Calculations on interstitial oxygen near the interface of SiO2 on Si3N4 (host a-Si3N4, depth from interface 1: 2.9 Å, bonded neighbors: 2 Si at q = +1, 2 Si at q = -2) with HISS (remark: one site in one model; shallow levels aren't counted; includes a wider rearrangement of the stack) yield a stable charge state at the VBM of amorphous Si3N4 of 1 e and an equilibrium defect charge in the n-type limit, EF = EC of amorphous Si3N4 of -2 e.